Formula & Case & Functional & Remark & E_opt(+1 → 0) above E_V of 4H-SiC [eV] & E_relax after vertical transition (+1 → 0) [eV] & Mass-weighted displacement ΔQ between charge states +1 and 0 [amu^½ Å] \\
\hline
carbon on the silicon site near the interface of SiO2 with the polar faces of 4H-SiC (model 3) & interface 2: SiO2 on C-face 4H-SiC(000-1), depth in SiC: 1.6 Å, nearest neighbors of site: 4 C & HSE06 & one site in one model; a metastable level; this method missed its lab check & 0.83 & 0.69 & 1.0 \\